{"compound": "reaction MoHCp2* → MoCp2* + H* on Mo(321)", "method": "r2SCAN+rVV10//rev-vdW-DF2", "remark": "the same calculation in rev-vdW-DF2 missed its lab check", "reaction barrier measured from the adsorbed reactant [eV]": 0.05}
{"compound": "the reaction SiN(C(CH3)(NCH3))(CH3)* → Me-amd* + Si* on Si-terminated NiSi2(111)", "system": "Me-amd: N,N'-dimethylacetamidinate", "method": "r2SCAN+rVV10//rev-vdW-DF2", "remark": "the same calculation in rev-vdW-DF2 missed its lab check", "reaction barrier measured from the adsorbed reactant [eV]": 0.83}
{"compound": "decomposition of surface-bound SiCl₃CH₃ to CH₃* and SiCl₃* on Ru/Si-terminated CsCl-type RuSi (110)", "method": "rev-vdW-DF2", "remark": "this method missed its lab check; DFT didn't follow the whole path; an earlier saddle may be higher; further bonds break past the saddle", "reaction barrier measured from the adsorbed reactant [eV]": 0.70, "transition-state energy relative to the gas-phase reactant [eV]": 0.23}
{"compound": "surface reaction CH₃C(C)C(CC)CHCHCC_ads → CCCHCHCCC_ads + CH₃CC_ads over Ru(0001)", "method": "optB88-vdW//rev-vdW-DF2", "remark": "the same calculation in rev-vdW-DF2 missed its lab check", "reaction barrier measured from the adsorbed reactant [eV]": 0.99}
{"compound": "reaction CNH* → NH* + C* on Si-terminated hexagonal MoSi2(10-11)", "method": "optB88-vdW//rev-vdW-DF2", "remark": "the same calculation in rev-vdW-DF2 missed its lab check", "reaction barrier measured from the adsorbed reactant [eV]": 1.37}
{"compound": "surface reaction CH₃CH_ads → CH₃_ads + CH_ads over Rh(111)", "method": "RPBE//rev-vdW-DF2", "reaction barrier measured from the adsorbed reactant [eV]": 0.99}
{"compound": "dissociation of adsorbed Al(CH₃CH(CH₂)CH₃)2F into adsorbed Al(CH₃CH(CH₂)CH₃)F and CH₃CH(CH₂)CH₃ on Al/Rh-terminated RhAl(110)", "method": "rev-vdW-DF2", "remark": "this method missed its lab check", "reaction barrier measured from the adsorbed reactant [eV]": 0.35, "transition-state energy relative to the gas-phase reactant [eV]": -1.76}
{"compound": "reaction Ir(MeCp)* → Ir* + (MeCp)* on Ir(211)", "method": "RPBE//rev-vdW-DF2", "remark": "DFT didn't follow the whole path; the saddle is mainly another motion than the bond's breaking", "reaction barrier measured from the adsorbed reactant [eV]": 1.56}